Relaxed structures from a DFT study of an N vacancy near the interface of pseudomorphic Al0.5Ga0.5N on GaN(0001)

They can include metastable forms and reference structures, such as a clean host or a free molecule. Learned potentials proposed many of the starting structures, and made any amorphous part.

A periodic cell (Al80Ga240N319, charge +2, net moment 1 μB), relaxed in HSE06:
639
Lattice="12.7344 11.0283 0 -12.7344 11.0283 0 0 0 25.6158" pbc="T T T"
N 0.001 1.836 0.723
N -4.778 4.595 0.679
N -1.591 4.596 0.724
N 1.587 4.585 0.677
N 4.779 4.587 0.722
N -6.371 7.351 0.678
N -3.186 7.355 0.723
N -0.012 7.355 0.677
N 6.374 7.354 0.677
N -11.141 10.109 0.723
N -7.962 10.107 0.679
N -4.776 10.11 0.723
N -1.597 10.11 0.679
N 1.586 10.118 0.722
N 4.78 10.115 0.677
N 7.962 10.112 0.724
N 11.141 10.108 0.678
N -9.554 12.863 0.679
N -6.366 12.864 0.724
N -3.188 12.866 0.679
N -0.001 12.87 0.724
N 3.181 12.867 0.68
N 6.371 12.87 0.724
N 9.549 12.866 0.679
N -4.778 15.622 0.68
N -1.591 15.626 0.723
N 1.589 15.623 0.679
N 4.777 15.625 0.723
N -3.179 18.383 0.724
N -0.002 18.379 0.678
N 3.185 18.382 0.723
N 3.185 7.354 0.753
Ga -3.193 3.672 1.326
Ga -0.005 3.67 1.337
Ga 3.178 3.663 1.32
Ga -4.786 6.431 1.327
Ga -1.601 6.433 1.337
Ga 1.558 6.415 1.277
Ga 4.807 6.42 1.292
Ga -9.547 9.191 1.342
Ga -6.375 9.186 1.328
Ga -3.184 9.194 1.339
Ga -0.014 9.193 1.32
Ga 3.188 9.226 1.292
Ga 6.37 9.193 1.32
Ga 9.559 9.194 1.34
Ga -11.139 11.945 1.34
Ga -7.964 11.939 1.326
Ga -4.77 11.947 1.34
Ga -1.6 11.948 1.326
Ga 11.136 11.942 1.327
Ga 1.593 11.963 1.337
Ga 4.773 11.958 1.323
Ga 7.966 11.953 1.339
Ga -6.355 14.698 1.337
Ga -3.186 14.701 1.326
Ga 0.004 14.712 1.341
Ga 3.178 14.707 1.327
Ga 6.371 14.712 1.341
Ga -4.768 17.456 1.323
Ga -1.583 17.465 1.341
Ga 1.587 17.46 1.328
Ga 4.778 17.466 1.342
Ga -0.004 20.214 1.328
N -3.187 3.675 3.292
N 0 3.677 3.301
N 3.181 3.675 3.292
N -4.78 6.432 3.291
N -1.592 6.434 3.301
N 1.573 6.424 3.291
N 4.79 6.426 3.3
N -9.55 9.191 3.3
N -6.37 9.189 3.292
N -3.183 9.192 3.3
N -0.003 9.19 3.292
N 3.184 9.208 3.3
N 6.364 9.19 3.292
N 9.552 9.192 3.3
N -11.142 11.948 3.3
N -7.962 11.946 3.292
N -4.774 11.948 3.3
N -1.595 11.947 3.292
N 1.593 11.95 3.301
N 4.772 11.947 3.293
N 7.96 11.949 3.3
N 11.139 11.946 3.291
N -6.366 14.705 3.301
N -3.186 14.704 3.292
N 0.001 14.707 3.3
N 3.181 14.704 3.292
N 6.368 14.707 3.3
N -4.778 17.46 3.293
N -1.59 17.463 3.3
N 1.589 17.46 3.292
N 4.776 17.462 3.3
N -0.003 20.217 3.292
Ga 3.18 7.351 3.597
Ga -0.003 1.83 3.922
Ga -4.777 4.597 3.929
Ga -1.599 4.592 3.922
Ga 1.59 4.575 3.916
Ga 4.775 4.574 3.912
Ga -6.37 7.353 3.929
Ga -3.194 7.353 3.921
Ga -0.019 7.362 3.916
Ga 6.386 7.362 3.916
Ga -11.144 10.105 3.926
Ga -7.96 10.106 3.929
Ga -4.781 10.108 3.925
Ga -1.602 10.115 3.927
Ga 1.573 10.121 3.912
Ga 4.792 10.122 3.916
Ga 7.966 10.114 3.924
Ga 11.146 10.109 3.929
Ga -9.551 12.855 3.927
Ga -6.368 12.858 3.921
Ga -3.185 12.867 3.929
Ga -0.007 12.873 3.921
Ga 3.183 12.875 3.927
Ga 6.37 12.872 3.921
Ga 9.552 12.867 3.929
Ga -4.77 15.621 3.926
Ga -1.592 15.624 3.925
Ga 1.592 15.627 3.929
Ga 4.773 15.626 3.926
Ga -3.177 18.382 3.921
Ga 0.003 18.381 3.929
Ga 3.182 18.38 3.926
N 0.001 1.834 5.884
N -4.774 4.596 5.889
N -1.59 4.597 5.887
N 1.6 4.595 5.882
N 4.765 4.595 5.881
N -6.369 7.353 5.889
N -3.187 7.356 5.884
N 0.003 7.361 5.882
N 6.362 7.361 5.883
N -11.143 10.109 5.887
N -7.961 10.109 5.889
N -4.777 10.109 5.887
N -1.591 10.108 5.888
N 1.585 10.102 5.881
N 4.779 10.102 5.883
N 7.955 10.108 5.886
N 11.142 10.109 5.888
N -9.552 12.87 5.888
N -6.371 12.862 5.884
N -3.187 12.866 5.889
N -0.007 12.867 5.884
N 3.183 12.863 5.889
N 6.371 12.867 5.884
N 9.552 12.867 5.889
N -4.779 15.625 5.889
N -1.595 15.624 5.887
N 1.59 15.622 5.889
N 4.775 15.622 5.887
N -3.183 18.384 5.884
N 0 18.381 5.889
N 3.182 18.379 5.887
Ga -3.19 3.674 6.525
Ga -0.024 3.65 6.528
Ga 3.183 3.658 6.538
Ga -4.784 6.434 6.524
Ga -1.627 6.427 6.528
Ga -9.552 9.187 6.524
Ga -6.37 9.189 6.524
Ga -3.191 9.193 6.525
Ga -0.016 9.2 6.538
Ga 6.382 9.2 6.538
Ga 9.555 9.194 6.525
Ga -11.143 11.939 6.525
Ga -7.961 11.94 6.525
Ga -4.775 11.942 6.524
Ga 7.963 11.95 6.525
Ga 11.14 11.943 6.525
Ga -1.598 11.95 6.525
Ga 1.579 11.98 6.528
Ga 4.786 11.981 6.528
Ga -6.346 14.678 6.528
Ga -3.179 14.702 6.525
Ga -0.003 14.711 6.524
Ga 3.183 14.713 6.525
Ga 6.367 14.711 6.524
Ga -4.742 17.455 6.528
Ga -1.586 17.462 6.524
Ga 1.592 17.463 6.524
Ga 4.772 17.462 6.524
Ga 0.001 20.218 6.524
Ga 1.427 6.339 6.594
Ga 4.94 6.337 6.595
Ga 3.182 9.383 6.595
N -3.182 3.677 8.479
N 0.002 3.679 8.48
N 3.183 3.676 8.483
N -4.776 6.433 8.479
N -1.59 6.435 8.48
N 1.591 6.434 8.485
N 4.774 6.434 8.488
N -9.552 9.19 8.482
N -6.368 9.19 8.48
N -3.185 9.19 8.482
N -0.002 9.191 8.483
N 3.182 9.19 8.488
N 6.367 9.191 8.483
N 9.549 9.19 8.482
N -11.144 11.948 8.482
N -7.96 11.948 8.48
N -4.778 11.948 8.482
N -1.594 11.948 8.48
N 1.59 11.944 8.48
N 4.774 11.944 8.478
N 7.958 11.948 8.482
N 11.142 11.948 8.48
N -6.372 14.707 8.48
N -3.187 14.706 8.479
N -0.002 14.703 8.482
N 3.183 14.702 8.48
N 6.366 14.703 8.481
N -4.78 17.463 8.478
N -1.594 17.461 8.481
N 1.59 17.461 8.48
N 4.774 17.46 8.482
N -0.001 20.219 8.48
Ga -0.003 1.831 9.124
Ga -4.776 4.597 9.118
Ga -1.597 4.593 9.125
Ga 1.592 4.572 9.139
Ga 4.772 4.571 9.142
Ga -6.369 7.353 9.117
Ga -3.193 7.354 9.123
Ga -0.021 7.365 9.139
Ga 3.181 7.352 9.129
Ga 6.388 7.366 9.139
Ga -11.144 10.105 9.121
Ga -7.96 10.106 9.118
Ga -4.781 10.108 9.121
Ga -1.602 10.116 9.123
Ga 1.568 10.121 9.142
Ga 4.796 10.122 9.139
Ga 7.967 10.114 9.126
Ga 11.146 10.109 9.118
Ga -9.551 12.855 9.123
Ga -6.369 12.859 9.124
Ga -3.186 12.868 9.119
Ga -0.007 12.871 9.123
Ga 3.183 12.872 9.122
Ga 6.37 12.871 9.123
Ga 9.553 12.868 9.119
Ga -4.772 15.623 9.122
Ga -1.594 15.624 9.121
Ga 1.591 15.625 9.118
Ga 4.773 15.624 9.12
Ga -3.179 18.382 9.123
Ga 0.002 18.381 9.117
Ga 3.181 18.379 9.12
N -0.004 1.838 11.078
N -4.774 4.596 11.071
N -1.594 4.595 11.077
N 1.593 4.598 11.077
N 4.771 4.595 11.083
N -6.366 7.353 11.071
N -3.186 7.35 11.077
N 0.002 7.354 11.077
N 3.18 7.351 11.07
N 6.366 7.354 11.077
N -11.147 10.109 11.077
N -7.958 10.112 11.072
N -4.779 10.108 11.077
N -1.59 10.11 11.073
N 1.588 10.106 11.083
N 4.776 10.109 11.077
N 7.954 10.107 11.079
N 11.143 10.111 11.072
N -9.55 12.869 11.073
N -6.371 12.867 11.078
N -3.183 12.868 11.072
N -0.003 12.863 11.078
N 3.184 12.865 11.072
N 6.362 12.863 11.077
N 9.551 12.868 11.072
N -4.776 15.625 11.072
N -1.596 15.621 11.077
N 1.592 15.624 11.071
N 4.772 15.621 11.077
N -3.189 18.379 11.078
N 0 18.381 11.071
N 3.18 18.379 11.077
Ga -3.189 3.674 11.721
Ga -0.004 3.675 11.715
Ga 3.18 3.67 11.73
Ga -4.781 6.432 11.72
Ga -1.596 6.432 11.715
Ga 1.587 6.432 11.729
Ga 4.777 6.434 11.718
Ga -9.55 9.191 11.708
Ga -6.372 9.188 11.719
Ga -3.185 9.191 11.711
Ga -0.008 9.191 11.73
Ga 3.184 9.192 11.718
Ga 6.368 9.191 11.73
Ga 9.553 9.191 11.711
Ga -11.143 11.946 11.711
Ga -7.962 11.944 11.722
Ga -4.774 11.947 11.71
Ga -1.596 11.947 11.722
Ga 7.96 11.95 11.711
Ga 11.138 11.945 11.72
Ga 1.592 11.953 11.715
Ga 4.772 11.951 11.726
Ga -6.363 14.703 11.715
Ga -3.186 14.703 11.721
Ga 0.001 14.707 11.709
Ga 3.18 14.705 11.72
Ga 6.367 14.707 11.709
Ga -4.775 17.458 11.726
Ga -1.59 17.462 11.709
Ga 1.588 17.46 11.718
Ga 4.775 17.463 11.707
Ga -0.003 20.216 11.719
N -3.214 3.659 13.684
N 0.03 3.695 13.662
N 3.152 3.66 13.687
N -4.806 6.416 13.683
N 1.562 6.417 13.686
N -1.561 6.451 13.662
N 4.803 6.452 13.662
N -9.521 9.208 13.659
N -6.398 9.173 13.683
N -3.154 9.208 13.661
N -0.031 9.173 13.687
N 3.213 9.207 13.662
N 6.335 9.173 13.687
N 9.58 9.208 13.661
N -7.99 11.931 13.684
N -1.623 11.93 13.684
N 4.744 11.929 13.686
N 11.112 11.931 13.684
N -11.113 11.966 13.661
N -4.746 11.966 13.66
N 1.622 11.964 13.662
N 7.989 11.965 13.661
N -6.338 14.723 13.662
N -3.216 14.687 13.684
N 0.029 14.721 13.66
N 3.152 14.686 13.683
N 6.397 14.721 13.659
N -4.808 17.444 13.686
N 1.56 17.444 13.682
N -1.563 17.479 13.66
N 4.805 17.479 13.659
N -0.032 20.201 13.683
Ga 0.001 1.839 14.284
Al -4.778 4.595 14.268
Ga -1.591 4.596 14.285
Al 1.589 4.594 14.274
Ga 4.778 4.596 14.288
Al -6.37 7.351 14.267
Ga -3.184 7.354 14.284
Al -0.004 7.352 14.274
Ga 3.185 7.354 14.291
Al 6.366 7.352 14.274
Ga -11.141 10.11 14.281
Al -7.962 10.108 14.268
Ga -4.775 10.111 14.282
Al -1.596 10.11 14.271
Ga 1.593 10.112 14.288
Al 4.773 10.11 14.274
Ga 7.963 10.112 14.285
Al 11.141 10.109 14.268
Al -9.553 12.864 14.271
Ga -6.366 12.867 14.284
Al -3.187 12.866 14.269
Ga 0 12.869 14.284
Al 3.181 12.867 14.271
Ga 6.37 12.869 14.284
Al 9.549 12.866 14.269
Al -4.777 15.622 14.271
Ga -1.59 15.625 14.282
Al 1.589 15.623 14.268
Ga 4.777 15.625 14.281
Ga -3.181 18.383 14.284
Al -0.002 18.38 14.267
Ga 3.185 18.382 14.28
N 0.028 1.855 16.239
N -4.809 4.576 16.162
N -1.564 4.612 16.239
N 1.559 4.578 16.166
N 4.803 4.613 16.241
N -6.4 7.334 16.161
N -0.033 7.333 16.166
N 6.333 7.333 16.166
N -3.155 7.369 16.238
N 3.211 7.369 16.242
N -11.115 10.127 16.237
N -7.992 10.091 16.162
N -4.747 10.126 16.238
N -1.625 10.091 16.164
N 1.62 10.125 16.241
N 4.741 10.09 16.166
N 7.986 10.126 16.239
N 11.109 10.091 16.162
N -9.584 12.849 16.164
N -3.217 12.848 16.163
N 3.15 12.847 16.164
N 9.517 12.848 16.163
N -6.339 12.884 16.239
N 0.028 12.883 16.238
N 6.395 12.883 16.238
N -4.809 15.605 16.164
N -1.564 15.64 16.237
N 1.558 15.605 16.162
N 4.803 15.64 16.237
N -3.156 18.397 16.239
N -0.034 18.362 16.161
N 3.211 18.397 16.236
Ga -3.195 3.671 16.808
Al 0.004 3.679 16.805
Ga 3.173 3.67 16.811
Ga -4.786 6.428 16.807
Al -1.588 6.436 16.805
Ga 1.581 6.428 16.813
Al 4.78 6.436 16.808
Al -9.547 9.193 16.802
Ga -6.378 9.185 16.806
Al -3.18 9.194 16.804
Ga -0.011 9.185 16.811
Al 3.188 9.194 16.808
Ga 6.357 9.185 16.811
Al 9.556 9.194 16.804
Al -11.138 11.95 16.804
Ga -7.969 11.941 16.808
Ga -1.602 11.943 16.808
Ga 4.765 11.943 16.809
Ga 11.132 11.942 16.808
Al -4.771 11.95 16.804
Al 1.596 11.951 16.805
Al 7.964 11.951 16.804
Al -6.362 14.707 16.805
Ga -3.193 14.699 16.808
Al 0.005 14.708 16.803
Ga 3.173 14.7 16.807
Al 6.371 14.708 16.803
Ga -4.785 17.456 16.809
Al -1.587 17.465 16.803
Ga 1.582 17.457 16.806
Al 4.779 17.465 16.802
Ga -0.01 20.213 16.806
N 0.034 3.696 18.699
N -1.558 6.453 18.699
N 4.808 6.454 18.702
N -9.518 9.21 18.696
N -3.151 9.21 18.697
N 3.217 9.21 18.702
N 9.584 9.21 18.697
N -11.109 11.967 18.697
N -4.742 11.967 18.697
N 1.625 11.967 18.699
N 7.992 11.967 18.697
N -6.334 14.725 18.699
N 0.033 14.724 18.697
N 6.4 14.724 18.697
N -1.559 17.481 18.696
N 4.809 17.481 18.695
N -3.216 3.658 18.766
N 3.151 3.659 18.769
N -4.808 6.415 18.765
N 1.56 6.416 18.771
N -6.4 9.172 18.765
N -0.032 9.172 18.769
N 6.334 9.172 18.769
N -7.991 11.929 18.766
N -1.624 11.93 18.766
N 4.743 11.929 18.767
N 11.11 11.929 18.766
N -3.216 14.687 18.766
N 3.151 14.686 18.765
N -4.808 17.444 18.767
N 1.559 17.443 18.764
N -0.032 20.2 18.765
Ga 0.007 1.842 19.334
Al -4.782 4.592 19.333
Ga -1.585 4.6 19.334
Al 1.585 4.592 19.336
Ga 4.783 4.599 19.336
Al -6.374 7.349 19.333
Al -0.007 7.349 19.336
Al 6.362 7.349 19.336
Ga -3.178 7.357 19.334
Ga 3.191 7.357 19.338
Ga -11.135 10.113 19.333
Al -7.966 10.105 19.333
Ga -4.769 10.114 19.333
Al -1.6 10.107 19.334
Ga 1.599 10.116 19.336
Al 4.769 10.107 19.336
Ga 7.968 10.115 19.334
Al 11.137 10.106 19.333
Al -9.557 12.862 19.333
Ga -6.36 12.87 19.334
Al -3.19 12.864 19.334
Ga 0.007 12.873 19.334
Al 3.177 12.865 19.334
Ga 6.375 12.872 19.334
Al 9.545 12.863 19.333
Al -4.781 15.62 19.334
Ga -1.584 15.629 19.334
Al 1.585 15.621 19.333
Ga 4.783 15.629 19.333
Ga -3.175 18.386 19.334
Al -0.006 18.377 19.332
Ga 3.191 18.385 19.333
N -4.811 4.576 21.227
N 1.556 4.576 21.231
N -6.403 7.332 21.226
N -0.035 7.332 21.231
N 6.331 7.332 21.231
N -7.995 10.089 21.226
N -1.628 10.09 21.227
N 4.739 10.09 21.232
N 11.107 10.089 21.226
N -9.586 12.846 21.227
N -3.219 12.847 21.227
N 3.148 12.847 21.227
N 9.515 12.847 21.227
N -4.81 15.603 21.227
N 1.556 15.604 21.226
N -0.035 18.361 21.226
N 0.029 1.855 21.296
N -1.563 4.613 21.296
N 4.805 4.613 21.301
N -3.155 7.37 21.296
N 3.213 7.37 21.304
N -11.113 10.127 21.295
N -4.746 10.127 21.296
N 1.622 10.127 21.301
N 7.99 10.128 21.297
N -6.338 12.884 21.296
N 0.029 12.885 21.296
N 6.397 12.885 21.296
N -1.562 15.641 21.296
N 4.805 15.642 21.295
N -3.153 18.399 21.296
N 3.213 18.398 21.295
Ga -3.196 3.671 21.86
Al 0.002 3.677 21.861
Ga 3.173 3.667 21.858
Ga -4.788 6.428 21.86
Al -1.591 6.436 21.861
Ga 1.58 6.427 21.861
Al 4.781 6.436 21.864
Al -9.546 9.193 21.862
Ga -6.378 9.184 21.86
Al -3.181 9.194 21.862
Ga -0.013 9.187 21.858
Al 3.188 9.195 21.864
Ga 6.359 9.187 21.858
Al 9.557 9.194 21.862
Al -11.139 11.949 21.862
Ga -7.969 11.94 21.86
Al -4.771 11.95 21.862
Ga -1.603 11.943 21.86
Ga 4.765 11.946 21.859
Ga 11.132 11.941 21.86
Al 1.596 11.954 21.861
Al 7.964 11.952 21.862
Al -6.361 14.706 21.861
Ga -3.193 14.699 21.86
Al 0.005 14.709 21.862
Ga 3.173 14.701 21.86
Al 6.371 14.709 21.862
Ga -4.783 17.455 21.858
Al -1.586 17.465 21.862
Ga 1.582 17.457 21.86
Al 4.779 17.465 21.862
Ga -0.01 20.213 21.86
N -3.218 3.657 23.822
N 0.033 3.695 23.759
N 3.149 3.654 23.823
N -4.811 6.414 23.822
N 1.557 6.414 23.832
N -1.56 6.453 23.759
N 4.809 6.454 23.77
N -9.516 9.21 23.759
N -6.402 9.171 23.821
N -3.15 9.211 23.76
N -0.037 9.173 23.823
N 3.218 9.211 23.77
N 6.335 9.173 23.822
N 9.586 9.211 23.76
N -7.993 11.927 23.822
N -1.627 11.929 23.822
N 4.741 11.931 23.822
N 11.108 11.928 23.822
N -11.108 11.967 23.759
N -4.741 11.967 23.76
N 1.626 11.971 23.76
N 7.994 11.969 23.76
N -6.331 14.723 23.76
N -3.218 14.685 23.822
N 0.034 14.726 23.76
N 3.149 14.686 23.822
N 6.402 14.726 23.76
N -4.807 17.442 23.822
N 1.558 17.442 23.821
N -1.557 17.482 23.759
N 4.81 17.482 23.759
N -0.034 20.199 23.821
Ga 0.004 1.838 24.382
Al -4.78 4.595 24.392
Ga -1.589 4.597 24.381
Al 1.586 4.585 24.384
Ga 4.782 4.589 24.373
Al -6.373 7.35 24.392
Ga -3.183 7.356 24.381
Al -0.013 7.353 24.384
Ga 3.188 7.356 24.378
Al 6.372 7.353 24.383
Ga -11.138 10.11 24.383
Al -7.964 10.105 24.392
Ga -4.773 10.112 24.383
Al -1.601 10.11 24.39
Ga 1.589 10.119 24.373
Al 4.778 10.114 24.383
Ga 7.968 10.115 24.381
Al 11.14 10.107 24.392
Al -9.555 12.859 24.391
Ga -6.362 12.866 24.382
Al -3.189 12.865 24.392
Ga 0.002 12.873 24.382
Al 3.18 12.868 24.391
Ga 6.374 12.873 24.382
Al 9.548 12.865 24.392
Al -4.777 15.621 24.39
Ga -1.587 15.628 24.383
Al 1.588 15.623 24.393
Ga 4.78 15.628 24.384
Ga -3.175 18.384 24.382
Al -0.003 18.379 24.392
Ga 3.188 18.384 24.384
